Computed values

- one Mn atom adsorbed on the Ag(111) slab with an applied equibiaxial tensile strain of 1.5%: r2SCAN+rVV10 minimum adatom–Ag distance at the TS of the lowest-barrier hop 2.59 Å, saddle-point height over the outermost atom of the clean surface, lowest-energy hopping path 1.99 Å, Bader charge at the saddle point of the lowest-barrier hop 0.55 e, adatom spin moment magnitude (Hirshfeld) at the lowest-barrier hopping saddle point 5.00 μB